crystal  space group  method  remark  atomic volume [Å³ per atom]
Sr2CuO2BrI  I4mm, No. 107  DFT (r2SCAN)  -  22
Al4Ga2AsP5  P1, No. 1  WC  -  21
Sn6Si5C  Cm  DFT (r2SCAN)  -  25
Ir2PdGa3  P4/mmm  DFT (r2SCAN)  -  14
Pb4SnSe2Te3  I4mm  hybrid DFT (HSE06)  -  32
Ti-Mn-Pd-Cd compound Ti2Mn3PdCd2  Fmmm, No. 69  DFT-PBEsol  doubtful  15
ordered In0.5Ga0.5Se  P4/mmm, No. 123  optB88-vdW  -  24
indium bismuth selenide InBiSe2  R3m, No. 160  DFT (r2SCAN)  -  30
AcOH  F-43m  DFT (r2SCAN)  -  17
lanthanum lead oxide La2PbO5  Pbam, No. 55  DFT (r2SCAN)  -  14
W-Ru-Pt compound W2Ru3Pt  P1, No. 1  DFT-PBEsol  -  14
Ta2MnFe7Cd2  Pm  DFT-PBEsol  -  13